Calculated properties

triclinic As<sub>2</sub>Cd<sub>2</sub>Ge<sub>2</sub>P<sub>2</sub>PbSn (space group P1), +0.8% biaxial strain in the (100) plane by DFT (PBEsol) -> lowest optical phonon frequency at Γ (imaginary shown as negative) 31.36 1/cm
In3GaSe3S (space group R3m) by r2SCAN+D3(BJ) -> lowest optical phonon frequency at Γ (imaginary shown as negative) 17.89 1/cm
trigonal As<sub>3</sub>In<sub>6</sub>NP<sub>2</sub> (space group P3m1), +2% biaxial strain in the (0001) plane by DFT (r2SCAN) -> lowest optical phonon frequency at Γ (imaginary shown as negative) 29.70 1/cm
In2BP3 (space group I-4m2), +1.5% uniaxial strain along [001] by DFT (PBEsol) -> lowest optical phonon frequency at Γ (imaginary shown as negative) 50.45 1/cm, mean κ<sub>lat</sub> (T = 300 K) 13.58 W/m·K, 300 K lattice thermal conductivity (LTC) transverse to the c axis 14.94 W/m·K, κ<sub>l</sub>,avg (300 K, no isotope scattering) 13.65 W/m·K
Ta2Au3 (space group P4/nmm) by DFT (PBEsol) -> lowest optical phonon frequency at Γ (imaginary shown as negative) 51.27 1/cm
rhombohedral Bi<sub>3</sub>SbSe<sub>2</sub>Te<sub>4</sub> (space group R3m) by PET-OMat-S+D3(BJ) (machine-learned potential) -> lowest optical phonon frequency at Γ (imaginary shown as negative) 19.59 1/cm
trigonal GeLu<sub>3</sub>S<sub>2</sub> (space group P-3m1) by DFT (PBEsol) -> lowest optical phonon frequency at Γ (imaginary shown as negative) 76.36 1/cm, ρ<sub>ph</sub>(300 K) in the ab plane 32.59 micro-ohm cm, phonon resistivity ρ<sub>ph</sub> parallel to c at room temperature 38.35 micro-ohm cm, electron-phonon mass enhancement parameter λ 0.409, electron mean free path at room temperature 5.960 nm
rhombohedral CdPb<sub>3</sub>S<sub>2</sub>Se<sub>2</sub> (space group R3m), +1.2% shear strain between [11-20] and [1-100] by hybrid DFT (HSE06) -> lowest optical phonon frequency at Γ (imaginary shown as negative) 33.87 1/cm